First-principles data

When AlAgCu (Imma) is calculated with rev-vdW-DF2, the calculated energy gap is 0.00 eV.